the study of a defect (r2SCAN, against HSE06's band edges) gives the Ni_Ge defect in diamond-cubic Ge an E_form (mid-gap Fermi level, growth conditions favoring the defect) of 1.54 eV.

r2SCAN meta-GGA gives rock-salt HfN in Fm-3m a particle elongation (Gibbs–Wulff construction) of 1, an ECS flatness of 1, a relative area of the most exposed facet family in the Wulff construction of 67 %, a Wulff-averaged surface energy of 1.776 J m⁻², a nanoparticle formation energy (size 5 nm) of -1.703 eV atom⁻¹ and a sphericity of the equilibrium crystal shape of 0.87.

r2SCAN+rVV10 predicts that In2Ca3As4 in #58 has a particle elongation (Gibbs–Wulff construction) of 1.03, an ECS flatness of 1.09, a relative area of the most exposed facet family in the Wulff construction of 24 %, a Wulff-averaged surface energy of 0.82 J m⁻², a nanoparticle formation energy (size 5 nm) of -0.873 eV atom⁻¹ and a sphericity of the equilibrium crystal shape of 0.93.

r2SCAN+rVV10 predicts that the (401) facet of Bi3Te2S2 in #12 has a γ_surf of 0.22 J m⁻².

r2SCAN meta-GGA gives Cd4PdSr in #63 a bulk elastic modulus of 50 GPa.

r2SCAN meta-GGA predicts that La2InH2 in I4/mmm has a shear modulus of 24 GPa and an elastic modulus of 64 GPa.

RPBE predicts that the (100) facet of A15 IrMo3 has an adsorption energy of atomic hydrogen at the GGA-RPBE level of -0.58 eV, a ΔE_ads(OH) at the RPBE level of -1.026 eV and a RPBE ΔΔE_ads (H − OH) of 0.45 eV.

r2SCAN meta-GGA predicts that the (11-22) surface of BaSb2O6 in P-31m has a γ_surf of 0.95 J m⁻².

r2SCAN meta-GGA predicts that the (101) facet of FeVAs2 in #11 has a γ_surf of 1.03 J m⁻².

HSE06 hybrid DFT gives TiCaTeO6 in #149 an E_form of -2.31 eV atom⁻¹.

DFT (PBEsol) predicts that ordered Hf0.8Zr0.2N in #87 has a volume of 11.5 Å^3/atom.

r2SCAN meta-GGA predicts that a dilute P solute in Hf5BN4 in I4/m has a ΔH_sol(P on N site) of -0.42 eV, an E_sol(P_N) at the solubility limit of 2.30 eV and a ΔV per P-for-N substitution of 12.0 Å³.